| Formula | Space group | Method | Remark | Result |
|---|---|---|---|---|
| Cd7Te8Zn | F-43m | HSE06 with spin–orbit coupling | - | intrinsic thermopower at 900 K with a scattering rate proportional to the density of states -733 μV/K |
| Rb2Se4Te | C2/m | r2SCAN with spin–orbit coupling | The undoped crystal's own electrons and holes change the coefficient by 10 μV/K or more up to 10¹⁸ per cm³ at 900 K, and the second set's often at heavier doping and lower temperature too. Those values hang on the gap, and on giving electrons and holes the same relaxation time. r2SCAN usually makes a gap too narrow. HSE06 gives these bands a gap of 1.62 eV | intrinsic thermopower at 600 K with a scattering rate proportional to the density of states -529 μV/K; intrinsic thermopower at 900 K with a scattering rate proportional to the density of states -465 μV/K |